Calculated properties

DFT (r2SCAN) gives tetragonal LiCu$_{4}$ in I4/m a net magnetic moment μ of 0.0 Bohr magnetons per atom.
r²SCAN+rVV10 predicts that I-42m NiSi3P4(102) on P3221 SiO2(10-10) has a smallest cross-interface atomic separation of 1.62 Å.
r²SCAN+rVV10 gives Cu(111) deposited on MgSiN$_{2}$(100) (remark: this method failed a lab check: work of separation) a work of separation per unit area of 1.82 J/m^2.
r²SCAN+rVV10 gives Bi$_{2}$Sn$_{2}$O$_{7}$(110) deposited on InAs(110) a work of separation per unit area of 0.433 J/m^2, a smallest cross-interface atomic separation of 1.84 Å and an interface dipole Δ of 0.401 eV.
DFT (r2SCAN) predicts that orthorhombic Mn$_{4}$Fe$_{3}$Al in Immm has a highest magnetic moment on any atom of 3.41 μ_B, a magnetisation μ$_{0M}$ of 0.00 T and an absolute spin polarisation at the Fermi level of 0.00 %.
r²SCAN+rVV10 predicts that PdGa(100) deposited on Cu(110), lattice match 4 has a work of separation per unit area of 2.78 J/m^2, a smallest cross-interface atomic separation of 2.30 Å and a ΔΦ (PdGa relative to Cu) of -0.00608 eV.
r²SCAN+rVV10 gives Fm-3m Pd(111) on Pmn21 Cu2HgSiS4(010) (remark: this method failed a lab check: work of separation) a work of separation per unit area of 1.50 J/m^2.
r²SCAN+rVV10 with HSE06 band edges gives F-43m GaP(110) on Fm-3m ThO2(110), fit 4 a valence band discontinuity ΔE$_{v}$ (positive if higher in GaP) of 2.06 eV and a conduction band discontinuity ΔE$_{c}$ (positive if higher in GaP) of -1.76 eV.
r²SCAN+rVV10 predicts that R-3m LaCuO2(01-12) on P63mc InN(11-20) has a work of separation per unit area of 1.05 J/m^2, a smallest cross-interface atomic separation of 2.19 Å and an interface dipole Δ of -1.03 eV.
r²SCAN+rVV10 gives Mg$_{2}$Si(111) deposited on hexagonal MoTe$_{2}$(0001) a work of separation per unit area of 0.397 J/m^2, a smallest cross-interface atomic separation of 3.00 Å and an interface dipole Δ of -0.590 eV.
r²SCAN+rVV10 gives SrTiO$_{3}$(100) deposited on Bi$_{2}$SiO$_{5}$(100), lattice match 2 a smallest cross-interface atomic separation of 1.96 Å and an interface dipole Δ of 1.18 eV.
r²SCAN+rVV10 with HSE06 band edges predicts that a LiZnN(110)/BaSnO$_{3}$(110) stack, lattice match 2 has a valence band discontinuity ΔE$_{v}$ (positive if higher in LiZnN) of 2.52 eV and a conduction band discontinuity ΔE$_{c}$ (positive if higher in LiZnN) of 1.84 eV.